{"compound": "OH-terminated α-cristobalite SiO2(101) with 4.9 single Si-OH groups per nm²", "system": "band of the rock of CH2 bonded to C and N (mixed with the rock of CH2 bonded to two C; the highest in wavenumber of 4 such; one mode per cell) at the reacting site after the step O-H* + SiMe3(NC4H8) → O-SiMe2(NC4H8)* + CH4, simulation cell of 1.6 nm²", "method": "r2SCAN+rVV10", "remark": "such values missed their lab check in r2SCAN+rVV10; the product may have lower forms", "harmonic vibrational wavenumber ν̃ [cm-1]": 1107}